Relaxed structures from a DFT study of CHCO adsorbed on Ir(100)

They can include metastable forms and reference structures, such as a clean host or a free molecule. Learned potentials proposed many of the starting structures, and made any amorphous part.

A slab (C2HIr80O), relaxed in rev-vdW-DF2 with the first 48 atoms held:
84
Lattice="10.9144 0 0 0 10.9144 0 0 0 22.5" pbc="T T F"
Ir 0 0 6
Ir 2.729 0 6
Ir 5.457 0 6
Ir 8.186 0 6
Ir 0 2.729 6
Ir 2.729 2.729 6
Ir 5.457 2.729 6
Ir 8.186 2.729 6
Ir 0 5.457 6
Ir 2.729 5.457 6
Ir 5.457 5.457 6
Ir 8.186 5.457 6
Ir 0 8.186 6
Ir 2.729 8.186 6
Ir 5.457 8.186 6
Ir 8.186 8.186 6
Ir 1.364 1.364 7.929
Ir 4.093 1.364 7.929
Ir 6.822 1.364 7.929
Ir 9.55 1.364 7.929
Ir 1.364 4.093 7.929
Ir 4.093 4.093 7.929
Ir 6.822 4.093 7.929
Ir 9.55 4.093 7.929
Ir 1.364 6.822 7.929
Ir 4.093 6.822 7.929
Ir 6.822 6.822 7.929
Ir 9.55 6.822 7.929
Ir 1.364 9.55 7.929
Ir 4.093 9.55 7.929
Ir 6.822 9.55 7.929
Ir 9.55 9.55 7.929
Ir 0 0 9.859
Ir 2.729 0 9.859
Ir 5.457 0 9.859
Ir 8.186 0 9.859
Ir 0 2.729 9.859
Ir 2.729 2.729 9.859
Ir 5.457 2.729 9.859
Ir 8.186 2.729 9.859
Ir 0 5.457 9.859
Ir 2.729 5.457 9.859
Ir 5.457 5.457 9.859
Ir 8.186 5.457 9.859
Ir 0 8.186 9.859
Ir 2.729 8.186 9.859
Ir 5.457 8.186 9.859
Ir 8.186 8.186 9.859
Ir 1.376 1.376 11.811
Ir 4.09 1.363 11.82
Ir 6.816 1.369 11.812
Ir 9.556 1.366 11.822
Ir 1.365 4.093 11.815
Ir 4.093 4.095 11.815
Ir 6.819 4.098 11.814
Ir 9.55 4.094 11.816
Ir 1.372 6.814 11.812
Ir 4.094 6.827 11.825
Ir 6.818 6.819 11.818
Ir 9.549 6.824 11.822
Ir 4.088 9.548 11.827
Ir 6.822 9.549 11.822
Ir 1.355 9.556 11.83
Ir 9.546 9.555 11.814
Ir 2.725 0.003 13.642
Ir 5.449 0.004 13.636
Ir 8.16 0.026 13.646
Ir 0.004 2.736 13.639
Ir 2.727 2.73 13.638
Ir 5.457 2.731 13.637
Ir 8.182 2.741 13.634
Ir 0.004 5.447 13.635
Ir 8.184 5.449 13.638
Ir 2.728 5.455 13.639
Ir 5.458 5.456 13.639
Ir 2.722 8.181 13.639
Ir 5.466 8.183 13.642
Ir 8.201 8.199 13.708
Ir 10.912 8.171 13.696
Ir 10.885 10.905 13.692
C 9.558 8.716 15.197
C 9.814 10.159 15.386
H 9.507 8.13 16.127
O 9.833 10.815 16.406

A slab (C2HIr80O), relaxed in rev-vdW-DF2 with the first 48 atoms held:
84
Lattice="10.9144 0 0 0 10.9144 0 0 0 22.5" pbc="T T F"
Ir 0 0 6
Ir 2.729 0 6
Ir 5.457 0 6
Ir 8.186 0 6
Ir 0 2.729 6
Ir 2.729 2.729 6
Ir 5.457 2.729 6
Ir 8.186 2.729 6
Ir 0 5.457 6
Ir 2.729 5.457 6
Ir 5.457 5.457 6
Ir 8.186 5.457 6
Ir 0 8.186 6
Ir 2.729 8.186 6
Ir 5.457 8.186 6
Ir 8.186 8.186 6
Ir 1.364 1.364 7.929
Ir 4.093 1.364 7.929
Ir 6.822 1.364 7.929
Ir 9.55 1.364 7.929
Ir 1.364 4.093 7.929
Ir 4.093 4.093 7.929
Ir 6.822 4.093 7.929
Ir 9.55 4.093 7.929
Ir 1.364 6.822 7.929
Ir 4.093 6.822 7.929
Ir 6.822 6.822 7.929
Ir 9.55 6.822 7.929
Ir 1.364 9.55 7.929
Ir 4.093 9.55 7.929
Ir 6.822 9.55 7.929
Ir 9.55 9.55 7.929
Ir 0 0 9.859
Ir 2.729 0 9.859
Ir 5.457 0 9.859
Ir 8.186 0 9.859
Ir 0 2.729 9.859
Ir 2.729 2.729 9.859
Ir 5.457 2.729 9.859
Ir 8.186 2.729 9.859
Ir 0 5.457 9.859
Ir 2.729 5.457 9.859
Ir 5.457 5.457 9.859
Ir 8.186 5.457 9.859
Ir 0 8.186 9.859
Ir 2.729 8.186 9.859
Ir 5.457 8.186 9.859
Ir 8.186 8.186 9.859
Ir 1.359 1.367 11.807
Ir 4.095 1.365 11.813
Ir 6.825 1.363 11.809
Ir 9.549 1.366 11.812
Ir 1.362 4.096 11.815
Ir 4.098 4.094 11.816
Ir 6.835 4.078 11.801
Ir 9.552 4.099 11.821
Ir 1.381 6.83 11.85
Ir 4.091 6.829 11.821
Ir 6.819 6.818 11.821
Ir 9.549 6.819 11.822
Ir 1.374 9.54 11.82
Ir 9.544 9.55 11.814
Ir 4.1 9.553 11.831
Ir 6.825 9.552 11.812
Ir 2.722 0.038 13.627
Ir 5.463 0.003 13.638
Ir 8.182 0.001 13.636
Ir 10.908 0.008 13.635
Ir 0.002 2.729 13.636
Ir 2.73 2.728 13.63
Ir 5.466 2.714 13.633
Ir 8.186 2.724 13.635
Ir 8.181 5.448 13.637
Ir 0.006 5.451 13.643
Ir 8.171 8.186 13.639
Ir 10.876 8.193 13.637
Ir 2.748 5.443 13.713
Ir 5.47 5.429 13.69
Ir 5.465 8.172 13.712
Ir 2.602 8.265 13.762
C 4.12 7.471 15.126
C 4.161 6.007 15.177
O 3.345 8.234 15.805
H 4.13 5.503 16.153

A slab (C2HIr80O), relaxed in rev-vdW-DF2 with the first 48 atoms held:
84
Lattice="10.9144 0 0 0 10.9144 0 0 0 22.5" pbc="T T F"
Ir 0 0 6
Ir 2.729 0 6
Ir 5.457 0 6
Ir 8.186 0 6
Ir 0 2.729 6
Ir 2.729 2.729 6
Ir 5.457 2.729 6
Ir 8.186 2.729 6
Ir 0 5.457 6
Ir 2.729 5.457 6
Ir 5.457 5.457 6
Ir 8.186 5.457 6
Ir 0 8.186 6
Ir 2.729 8.186 6
Ir 5.457 8.186 6
Ir 8.186 8.186 6
Ir 1.364 1.364 7.929
Ir 4.093 1.364 7.929
Ir 6.822 1.364 7.929
Ir 9.55 1.364 7.929
Ir 1.364 4.093 7.929
Ir 4.093 4.093 7.929
Ir 6.822 4.093 7.929
Ir 9.55 4.093 7.929
Ir 1.364 6.822 7.929
Ir 4.093 6.822 7.929
Ir 6.822 6.822 7.929
Ir 9.55 6.822 7.929
Ir 1.364 9.55 7.929
Ir 4.093 9.55 7.929
Ir 6.822 9.55 7.929
Ir 9.55 9.55 7.929
Ir 0 0 9.859
Ir 2.729 0 9.859
Ir 5.457 0 9.859
Ir 8.186 0 9.859
Ir 0 2.729 9.859
Ir 2.729 2.729 9.859
Ir 5.457 2.729 9.859
Ir 8.186 2.729 9.859
Ir 0 5.457 9.859
Ir 2.729 5.457 9.859
Ir 5.457 5.457 9.859
Ir 8.186 5.457 9.859
Ir 0 8.186 9.859
Ir 2.729 8.186 9.859
Ir 5.457 8.186 9.859
Ir 8.186 8.186 9.859
Ir 1.369 1.37 11.815
Ir 4.092 1.363 11.822
Ir 6.826 1.362 11.827
Ir 9.56 1.371 11.83
Ir 1.358 4.095 11.822
Ir 4.098 4.098 11.812
Ir 6.825 4.092 11.82
Ir 9.539 4.105 11.811
Ir 1.364 6.823 11.816
Ir 4.096 6.826 11.813
Ir 6.821 6.823 11.815
Ir 9.549 6.821 11.815
Ir 4.096 9.547 11.819
Ir 9.542 9.542 11.811
Ir 1.365 9.553 11.822
Ir 6.82 9.556 11.825
Ir 5.465 2.733 13.636
Ir 8.19 2.731 13.642
Ir 2.756 2.756 13.645
Ir 2.732 5.47 13.634
Ir 5.457 5.459 13.637
Ir 8.188 5.458 13.638
Ir 10.91 5.464 13.639
Ir 2.731 8.178 13.638
Ir 5.456 8.185 13.639
Ir 8.187 8.184 13.639
Ir 10.91 8.175 13.634
Ir 5.448 10.912 13.642
Ir 8.192 10.91 13.639
Ir 2.713 0.014 13.709
Ir 0.029 2.718 13.693
Ir 0.001 10.898 13.695
C 1.355 0.527 15.198
C 1.083 1.967 15.39
H 1.408 10.854 16.127
O 1.053 2.618 16.413
